Calculated properties

crystal & space group & case & method & remark & result \\
\hline
amorphous InGaZnO4 of low density (5.24 g/cm³) & - & O atom (neighbours Ga at 1.79 Å (which has 4 O), Zn at 1.87 Å (4 O), In at 2.15 Å (5 O)), defect-free, quenched sample 6, 1 eV broadening, energy scale calibrated to ZnO's measured peak & r²SCAN with a full core hole & not checked against measurements; a learned potential made the glass & O K-edge XANES peak height (absolute cross section, peak 1 of 2) 1.11 Mb; σ_peak (O K-edge, 2nd of 2 peaks) 0.48 Mb \\
Ta in place of one Ti atom 4.5 Å below the Si-terminated C49-TiSi2(021) surface & - & axes a < c < b & rev-vdW-DF2 & this method missed its lab check on pure metals; the real surface would probably be partly covered by its own adatoms & Ta_Ti defect formation energy with chemical potentials from solid Ta and solid Ti 0.61 eV \\
non-crystalline In–Ga–Zn oxide with [In]:[Ga]:[Zn] = 1:4:1 & - & Ga atom (neighbours O at 1.84, 1.92, 1.95 and 2.11 Å; H at 1.66 Å; nearest metal Ga at 2.86 Å; 1.66 Å from the defect) at interstitial H (charge -1; as H on metal; nearest metals Ga at 1.7 Å, Zn at 1.9 Å, Ga at 2.5 Å, Ga at 2.6 Å and Ga at 3.2 Å) & r²SCAN ΔSCF & not checked against measurements; a learned potential made the glass; usually not the lowest form at this charge; without the cell's charged background, about 0.2 eV higher per unit of positive charge & Ga 2p BE shift vs. mean Ga BE of the defect-free film -0.55 eV \\
beta-gallia & C2/m & Al_Ga-Zn_Ga pair, charge 0, spin 1/2, on the Ga site with 4 O at a mean 1.84 Å and the Ga site with 6 O at a mean 2.00 Å, about C1 symmetry, nucleus: O with 1 Ga at 1.91 Å, 1 Al at 1.96 Å and 1 Zn at 2.03 Å, with the most spin & HSE06 & - & Fermi contact hyperfine coupling a_iso of ¹⁷O -64.5 MHz; anisotropic part b of the ¹⁷O hyperfine interaction (A∥ = a_iso + 2b) -114 MHz; CQ(¹⁷O) -10.4 MHz; ηQ 0.33; local spin population from Voronoi analysis 0.731 electrons; atomic s spin population ρs (PAW sphere) 0.013 electrons \\
reaction Ru(EtCp)(dmpd)* → Ru(EtCp)* + dmpd* on Ru(0001) precovered with 7.5 CO per nm² & - & 1.59 nm² cell, dmpd: 2,4-dimethylpentadienyl & harmonic transition-state theory on RPBE//rev-vdW-DF2 & the barrier may be too high, as the path starts above the reactants' lowest state; any barrier to entering the layer is left out; DFT didn't follow the whole path; may be too fast, as any rise to the separated fragments isn't counted & log10 of the reactive uptake coefficient at 300 °C, excluding site blocking by the layer -41.4 \\
niobium trialuminide & I4/mmm & cleavage fracture on (101) planes, D022 structure, cut plane spacing 0.87 Å, both fracture faces Al-terminated & r2SCAN & r2SCAN probably overstates the clean faces' magnetism & rigid-body separation energy E_sep at a crack opening of 1.05 Å 2.382 J/m2; rigid-body separation energy E_sep at a crack opening of 1.4 Å 3.140 J/m2; rigid-body separation energy E_sep at a crack opening of 1.9 Å 3.848 J/m2; rigid-body separation energy E_sep at a crack opening of 2.6 Å 4.338 J/m2; rigid-body separation energy E_sep at a crack opening of 3.6 Å 4.595 J/m2; decohesion energy for complete rigid separation 4.704 J/m2 \\
Mo atom dissolved interstitially in amorphous Y2Si2O7 & - & charge: 0, configurational average over supercells & DD-PBE0 on r²SCAN geometries & not checked against measurements; a learned potential made the glass; a lower path may be missing & barrier for 10 Å migration out of its deepest site 3.17 eV \\
the reaction TaI5* + H* → TaI4* + HI* on Al-terminated Al3Ta(110) precovered with 17.2 H per nm² & - & 1.4 nm² cell & optB88-vdW//rev-vdW-DF2 & the same calculation in rev-vdW-DF2 missed its lab check on clean surfaces' barriers; the surface itself rearranges; it may split as it lands; the barrier may be too high, as the path starts above the reactants' lowest state; the layer rearranges into a higher form than its reference, and a lower one may exist; the search may have missed a lower arrangement of the layer; may include a further rebuilding of the surface; the path's real top is probably higher; only an estimate, as no saddle converged & activation energy relative to the separately adsorbed reactants 3.25 eV \\
gaseous SbCl3(NHMe2) & - & name: trichloro(dimethylamine)antimony & ωB97M-V without VV10//ωB97X-D3(BJ) & - & electric dipole moment 6.58 D \\
InAlP2:Te (space group P-4m2) with Te substituting 6.25% of P, [Te_P] = 1.4×10²¹ cm⁻³ & - & ordered alloy supercell, periodic charge-neutral doping, pristine r2SCAN lattice constants, SOC not included & LAK on r²SCAN geometries & the same calculation in HSE06 missed its lab check; the sampled k-points may miss some valleys & conductivity effective mass of the undoped host with an equal electron concentration in jellium 0.490 m_e; unscreened plasma energy ħω_p of the undoped host at the same electron density in jellium 1.96 eV \\
HfZrO4 & Pc & W on Hf's site next to interstitial H, polar orthorhombic phase, Hf and Zr in alternate (001) planes, charge 0, spin 1/2, about C1 symmetry, nucleus: W with 1 H at 1.65 Å and 7 O at 2.05 to 2.22 Å, part of the defect and with the most spin & HSE06 & - & local spin population from Voronoi analysis 0.795 electrons; atomic s spin population ρs (PAW sphere) 0.036 electrons; local p-channel spin population (PAW-sphere projection) 0.003 electrons; Nd↑ − Nd↓ in the atom's PAW sphere 0.775 electrons \\
O interstitial close to the Si(001)/HfO2 interface & - & 0.9 Å into the amorphous HfO2 from interface 2, the lower (001) face of Si against HfO2, bonded to 1 Hf + 1 Si at charge 0, bonded to 1 Hf + 1 Si at charge -2 & HSE06 & one site in one model; its rebonding leaves an atom further out short of a bond & M_tot (spin) for charge state -1 1 Bohr magnetons; d(O–Si), shortest bond of the O atom, q = -1 1.689 Å; IAO partial charge on O (charge state -1) -0.92 e; maximum on-site spin moment from Hirshfeld partitioning, on Si, charge state -1 0.51 Bohr magnetons \\
O vacancy in the vicinity of the a-HfO2/a-La2O3 interface & - & a-La2O3 side, 5.7 Å from interface 1, site with 4 La nearest neighbors & HISS & one site in one model; a metastable level in HSE06; the glass itself may hold the carrier; the defect moves or rebonds away from this site; a nearby site is lower; a lower state of another sort isn't counted; not converged with the cell's size; a lower structure may be missing; the same calculation in HSE06 missed its lab check & Fermi level above the amorphous La2O3 VBM at which charge states +2 and +1 have equal formation energy 4.74 eV \\
Si(100)-2×1 with the dangling bond of every dimer atom saturated by one Cl & - & etch step (*Ge)2(*GeCl)SiCl + Cl2(g) → (*Ge)(*GeCl)SiCl2 + *GeCl (Cl2 breaking the Si-Ge back bond; Ge in place of three of the site's Si neighbours), A_cell = 1.18 nm² & rev-vdW-DF2//r²SCAN+rVV10 & not checked against measurements & energy change on adsorption of the intact reactant (negative if bound) -0.17 eV; relative energy of the product (separated reactants = 0) -1.32 eV \\
wurtzite gallium(III) nitride & P6_3mc & Fe_i center, charge state +3, 5 unpaired electrons, free-carrier scattering neglected, defect concentration 1 × 10²⁰ cm⁻³, directionally averaged & HSE06 (partly with r²SCAN force constants) + T-matrix and Boltzmann transport & the same calculation in r2SCAN missed its lab check on dopants that give free carriers; the defect's scattering is probably a little low; leaves out scattering by the defect's spin or reorientation & lattice thermal conductivity κL at room temperature for a boundary mean free path of 20 nm 13.5 W/m·K; lattice thermal conductivity κL at room temperature for a boundary mean free path of 100 nm 25.5 W/m·K; lattice thermal conductivity κL at room temperature for a boundary mean free path of 1000 nm 46.4 W/m·K \\
amorphous In-Ga-Zn oxide (In:Ga:Zn = 1:1:2) & - & In atom (with a share of the trapped electrons; neighbours O at 2.17, 2.20 and 2.36 Å; nearest metal Zn at 2.91 Å; 2.06 Å from the defect) at an O vacancy holding one H (charge -1; as H on metal; the missing O was bonded to 2 In and 2 Zn; nearest metals Zn at 1.7 Å, Zn at 2.0 Å, In at 2.1 Å, In at 2.1 Å and In at 3.1 Å) & r2SCAN & such values missed their lab check, which had only other elements; a learned potential made the glass; it may ionize in a larger cell; metals trap two of the electrons, and in HSE06 such forms are almost never as stable as charge +1 & ¹¹⁵In nuclear quadrupole coupling constant (C_Q) -324 MHz; asymmetry parameter η of the electric field gradient tensor 0.49 \\